DFT results

r²SCAN gives orthorhombic La2Zn2Sn [No. 65] a 5d-projected local density of states at the Fermi level per eV per lanthanum atom of 1.20, a 4f-projected local density of states at the Fermi level per eV per lanthanum atom of 0.11, a 3d-projected local density of states at the Fermi level per eV per zinc atom of 0.012, a 5s-projected local density of states at the Fermi level per eV per tin atom of 0.023 and a 5p-projected local density of states at the Fermi level per eV per tin atom of 0.21.
r2SCAN+rVV10 predicts that monoclinic Na2Pb3Br8 [No. 12] has a m* of holes at 20° from the a-axis of 1.6 m_0, a hole effective mass at 20° from the normal to the ab plane of 4.5 m_0 and a m_h* (∥ b) of 6.5 m_0.
r²SCAN predicts that rhombohedral MgIr3B [No. 166] has a width of the hyperbolic region of 0.00 eV and an avg. Im ε_inter for λ from 800 to 2500 nm of 43.
r2SCAN+U gives triclinic TlMn(BO3)2 [No. 2] a CBM effective mass of 3.90 m_0.
r²SCAN predicts that trigonal Sr2CdZnO2S2 [No. 156] has a CBM effective mass of 0.29 m_0.
r²SCAN predicts that cubic LiSrRhH6 [No. 216] has a mean Li Bader volume of 4.5 Å3, a mean Sr Bader volume of 17.6 Å3, a mean Rh Bader volume of 18.2 Å3 and a mean H Bader volume of 9.5 Å3.
r²SCAN predicts that hexagonal CaAl2Si2 [No. 194] has an average net Bader charge per Ca atom of 1.40 e, an average net Bader charge per Al atom of 1.85 e and an average net Bader charge per Si atom of -2.55 e.
r²SCAN gives rhombohedral EuPtH6 [No. 166] an electronic DOS at the Fermi energy of 0.038 per eV per atom.